Calculations on NiPdCo₆ (space group #25) with LDA yield a net magnetization of 1.34 μB per atom.

Calculations on Pd₆AuCr (space group #123) with r²SCAN (remark: not the ground state) yield a net magnetization of 0.39 μB per atom.

With optB88-vdW, we obtain for ScIrCoGe (space group F-43m) (at 10 GPa) a net magnetization of 0.25 μB per atom.

Calculations on CrO (space group P42/mmc) (on the lattice of CuO) with r²SCAN+rVV10 yield a net magnetization of 1.68 μB per atom.

Calculations on LiVS₂ (lithium vanadium disulfide) (space group #12) with optB88-vdW yield a net magnetization of 0.00 μB per atom.

Calculations on Ni₅Co₄Cu₃ (space group #25) with LDA yield a net magnetization of 0.77 μB per atom.

With GGA-PBEsol, we obtain for Co₂₁Mn₂B₆ (space group #225) (at 1.5 GPa) a net magnetization of 0.84 μB per atom.

Calculations on Cu₃CoSc₄ (space group #123) (-2.4% biaxial strain in the (001) plane) with HSE (remark: doubtful) yield a net magnetization of 0.06 μB per atom.

With M08-HX, we obtain for CrMgRbBr₆ (space group #149) a net magnetization of 0.33 μB per atom.

With SOGGA11, we obtain for In₃NiSc₄ (space group #123) (spins ferromagnetic) a net magnetization of 0.09 μB per atom.

With GGA-PBE, we obtain for ScRh3Co3Ge4 (space group P-6m2) a net magnetization of 0.00 μB per atom.

Calculations on CaTiBr5 (space group C2/c) with vdW-DF2 yield a net magnetization of 0.14 μB per atom.

With revTPSS, we obtain for cubic perovskite VSrO₃ (remark: doubtful: the k-mesh, or the interpolation on it, may be too coarse) a net magnetization of 0.07 μB per atom.

Calculations on Fe₃YBa₂O₈ (space group #123) (-2.25% biaxial strain in the (100) plane, other dimensions held) with HSE yield a net magnetization of 1.05 μB per atom.

With r²SCAN, we obtain for Au₃Co₃Fe (space group #8) (-1.5% uniaxial strain along [100]) a net magnetization of 1.26 μB per atom.

With r²SCAN, we obtain for tetragonal Heusler Rh₂MnSb a net magnetization of 1.12 μB per atom.

Calculations on FeLiSe₂ (space group #141) with r²SCAN yield a net magnetization of 0.77 μB per atom.

Calculations on Co2Ag3Cu3 (space group Amm2) (+3% shear strain between [010] and [001]) with r²SCAN yield a net magnetization of 0.45 μB per atom.

Calculations on Au₃AgPd₂Cr₂ (space group #69) with GGA-PBEsol yield a net magnetization of 1.03 μB per atom.

With PBEsol+U, we obtain for GaVF₃ (space group #221) (-1% biaxial strain in the (001) plane) a net magnetization of 0.00 μB per atom.

With r²SCAN, we obtain for Ni₂Co₃Fe (space group #38) a net magnetization of 1.61 μB per atom.

With r²SCAN, we obtain for MgMnO2 (space group P21/m) (+1.5% shear strain between [100] and [010]) a net magnetization of 0.00 μB per atom.

With GGA-PBEsol, we obtain for AuMnAgAsTe₄ (space group #82) a net magnetization of 0.50 μB per atom.

With HSE, we obtain for IrMnO₄ (space group #10) (remark: doubtful) a net magnetization of 0.33 μB per atom.

With PBEsol+SOC, we obtain for OsK₃S₄ (space group #139) a net magnetization of 0.07 μB per atom.

With r²SCAN, we obtain for TlFe₂O₃ (space group #63) a net magnetization of 0.83 μB per atom.

With rMS-RPBEl, we obtain for PtRhMnTa (space group #47) (spins parallel) a net magnetization of 0.70 μB per atom.

With GGA-PBEsol, we obtain for Ni₂PtCoRu₂ (space group #99) (on the lattice of Fe2CoPtNi2) a net magnetization of 0.16 μB per atom.

With LDA+U, we obtain for KGeVCl₆ (space group #5) (spins up-down-up-down) a net magnetization of 0.00 μB per atom.

Calculations on GaCe (space group #63) with r²SCAN+SOC yield a net magnetization of 0.58 μB per atom.

Calculations on Fe₂Sb₃ (space group #167) (-1.5% biaxial strain in the (0001) plane) with PBEsol+SOC yield a net magnetization of 0.18 μB per atom.

With HSE, we obtain for CoIr₃ (space group #139) a net magnetization of 0.68 μB per atom.